Computed values

DFT-r2SCAN predicts that a (10-10) slab of trigonal Co3 Ru1 in P-3m1 (6.7 Å film) has a work function Φ of 4.8 eV.